- conversion of the ring substituent C(CH)(CH2) to C(C)(CH2) in adsorbed cyclo[C(C(CH)(CH2))CH(O)CHC(C)CHCH], with release of H* onto Ru(0001): rev-vdW-DF2 C-H bond length in the transition state (breaking bond) 1.57 Å, magnitude of the TS imaginary frequency with the slab atoms held fixed 854 cm^-1, Bader charge on the adsorbate in the transition state (net) -1.75 e, zero-point energy correction to the forward activation energy -0.10 eV